{"compound": "amorphous In-Ga-Zn-O (In:Ga:Zn = 2:3:1)", "system": "Ga atom (bonded to 5 O; 2.78 Å from the defect) at interstitial H (charge +1; as a hydroxyl; nearest metals Ga at 2.4 Å, Ga at 2.5 Å, Ga at 2.8 Å, Ga at 2.8 Å and In at 3.2 Å)", "method": "HSE06 on r2SCAN geometries", "remark": "such values missed their lab check; a learned potential made the glass", "⁷¹Ga quadrupolar coupling constant C_Q [MHz]": 13.9}
{"compound": "adsorbate-free monoclinic ZrO2(-111) surface", "system": "ordered monolayer of the amine C18H39N (R-NH2 → RNH2*, R = octadecyl), Γ = 4.51 molecules nm⁻², 2/cell", "method": "r2SCAN+rVV10 on rev-vdW-DF2 geometries", "remark": "not checked against measurements", "average reaction energy per adsorbate (uncoated surface and gas as reference, negative = favourable) [eV]": -2.54}
{"compound": "charge-compensated wurtzite Ga0.75Sc0.25N with 2.08% of the cation sites and 2.08% of the N sites vacant", "system": "σ = 0, Ga35Sc12N47 SQS (one configuration), lowest path found for P reversal of 48 f.u., no constraint on the path", "method": "HSE06 on r2SCAN+rVV10 geometries", "computed energy band gap (at the transition state) [eV]": 2.40}
{"compound": "a 6-atom Ru cluster on TiN(111), with a full layer of O in the places of the next N, and H on one O in three", "system": "lowest form found, unreacted with the surface", "method": "GGA-PBEsol", "remark": "the same calculation in r2SCAN+rVV10 missed its lab check; a larger cell may hold a lower, longer shape; rests on an intact structure that is metastable against reacting with the surface; an idealized termination", "energy gain per atom on clustering of isolated adatoms (positive if clustering is favourable) [eV]": 2.03, "E_detach (one atom to an isolated adatom) [eV]": 3.18, "formation energy per atom with respect to bulk metal [eV]": 2.95, "mean adsorption energy per atom relative to free atoms (positive = exothermic) [eV]": 4.81, "reaction energy for dissociation into adsorbed fragments of 4 and 2 atoms [eV]": 5.43, "reaction energy for dissociation into adsorbed fragments of 3 and 3 atoms [eV]": 6.23}
{"compound": "amorphous In-Ga-Zn-O (In:Ga:Zn = 5:1:6)", "system": "Zn atom (bonded to 6 O; to 5 O without the defect; 3.54 Å from the defect) at an O vacancy (charge 0; the missing O was bonded to 2 In, 1 Ga and 1 Zn; nearest metals Ga at 1.6 Å, In at 1.8 Å, Zn at 2.3 Å, In at 2.7 Å and In at 3.5 Å)", "method": "LAK on r2SCAN geometries", "remark": "such values missed their lab check; a learned potential made the glass", "⁶⁷Zn quadrupolar coupling constant C_Q [MHz]": -22.8}
{"compound": "gaseous [InMe2(OAc)]2", "method": "PBE0-D3(BJ)", "In-L bond length (L bound through C) [Å]": 2.131, "shortest In–O bond distance between the central atom and a ligand [Å]": 2.162, "longest In–O coordination distance at the In center [Å]": 2.534, "central In atomic charge from intrinsic atomic orbitals [e]": 1.09, "q(In) of the central atom from Bader analysis [e]": 1.49, "separation of the two central atoms [Å]": 3.984}
{"compound": "threefold-coordinated Si atom (Si_3≡Si•) near the interface of HfO2/SiO2 on Si(001)", "system": "0.6 Å into the Si from interface 4, the lower (001) face of Si against SiO2, total charge 0, reaction: Si• + H2O → Si-OH + H", "method": "HISS + transition-state theory with a kT/h prefactor", "remark": "one path at one site in one model; the released atom ends up bonded, not free; not checked against measurements", "log10 of the ZPE-corrected forward rate constant in s⁻¹ at 125 °C": -1.5, "log10 of the ZPE-corrected forward rate constant in s⁻¹ at 400 °C": 4.6, "log10 of the reverse-reaction rate per second with zero-point vibrational energy correction, 125 °C": 0.8, "log10 of the reverse-reaction rate per second with zero-point vibrational energy correction, 400 °C": 6.0}
{"compound": "the gas-phase reaction Al(CH3CH(CH3)O)(CH3)2 + cyclo[OSiH2OSiH2OSiH2OSiH2] → Al(OSiH2OSiH2OSiH2OSiH2CH3)(CH3CH(CH3)O)(CH3)", "system": "second reactant: a molecular model of a siloxane ring of four Si; surface modeled: silica", "method": "PW6B95-D3(BJ)//ωB97X-D3(BJ)", "remark": "not checked against measurements", "enthalpy barrier at 298 K with respect to the free reactants on the singlet potential energy surface [kJ mol⁻¹]": 4.5}
{"compound": "amorphous SiOₓ with x = 1.5 (modelled as Si44O66)", "system": "reaction Si-Si + NH3 → Si-NH2 + H-Si of one molecule with one Si-Si bond, at one 2.29 Å bond picked as typical, with the attacked Si bonded to 2 O and 2 Si, and the leaving Si to 1 O and 3 Si at angles of 101°, 104° and 110° to the bond, before the molecule comes", "method": "r2SCAN+rVV10", "remark": "the glass is a bond-switching model", "net atomic charge on the attacked Si (Bader) [e]": 1.43, "QTAIM charge of the leaving Si atom [e]": 1.27}
{"compound": "TiI4 surface species on C54-TiSi2(131) with Si and Ti in the outermost layer (axis lengths a < b < c)", "method": "optB88-vdW//rev-vdW-DF2", "remark": "the same calculation in rev-vdW-DF2 missed its lab check on binding energies; some starts fell apart, so it may be short-lived", "harmonic Gibbs free energy of adsorption at 10 Pa and 200 °C [eV]": -2.52, "harmonic Gibbs free energy of adsorption at 10 Pa and 300 °C [eV]": -2.24, "harmonic Gibbs free energy of adsorption at 10 Pa and 400 °C [eV]": -1.96}
{"compound": "amorphous InGaZnO4 generated with a cooling rate of 3 K/ps", "system": "O atom (of a hydroxyl; neighbours Ga at 1.84 Å (which has 4 O), In at 2.12 Å (5 O); H at 1.004 Å; 1.0 Å from the defect) at interstitial H (charge +1; as a hydroxyl; nearest metals Ga at 2.4 Å, In at 2.6 Å, Zn at 2.7 Å, Zn at 2.7 Å and Ga at 2.9 Å)", "method": "r²SCAN", "remark": "such values missed their lab check; a learned potential made the glass; the sign means little, as η is near 1", "C_Q(¹⁷O) [MHz]": 5.50, "ηQ": 0.80}
{"compound": "In(CH3)3 on bare Ru(0001)", "system": "coverage 0.99 per nm², reacted: split into InCH3 (on Ru) and 2 × CH3 (on Ru), 2 In-C bonds opened", "method": "vdW-DF2", "remark": "the same calculation in r2SCAN+rVV10 missed its lab check", "energy change on reactive adsorption of the gas-phase molecule (negative if exothermic) [eV]": -2.23}
{"compound": "alpha-quartz silicon(IV) oxide", "space_group": "P3_221, #154", "system": "nearest-neighbor O_{i}–Ge_{Si} pair, charge -1, spin 1/2, about C1 symmetry, nucleus: Ge with 5 O at 1.76 to 1.91 Å, part of the defect, 1.91 Å from the atom with the most spin", "method": "r2SCAN on HSE06 geometries", "CQ(⁷³Ge) [MHz]": -17.1, "site spin magnetisation (Voronoi-cell integration) [electrons]": -0.016}
{"compound": "gas-phase dissociative electron attachment e⁻ + Te(vinyl)Cl → TeCl + C2H3⁻", "method": "CCSD(T)//ωB97X-D3(BJ)", "remark": "not checked against measurements", "reaction threshold energy from thermochemistry at 0 K [eV]": 1.94}
{"compound": "CO/Mo(110) with 7.1 CO nm⁻² preadsorbed", "system": "A = 1.12 nm²", "method": "rev-vdW-DF2", "net QTAIM charge on the adsorbate [e]": -0.63, "Δφ on adsorption [eV]": -0.06, "wavenumber of the stiffest harmonic adsorbate mode [cm⁻¹]": 1722}
{"compound": "H interstitial in amorphous In-Ga-O (In:Ga = 1:2)", "system": "q = -1, hydroxyl, r(O–Ga) = 2.01 Å, r(O–In) = 2.20 Å, r(H···O) = 2.42 Å for the next-nearest O", "method": "r²SCAN", "remark": "a learned potential made the glass; this method's wavenumbers just missed their lab check", "calculated harmonic O-H stretch frequency [cm⁻¹]": 3622, "O-H bond length [Å]": 0.973, "Bader charge of the hydrogen atom [e]": 0.58}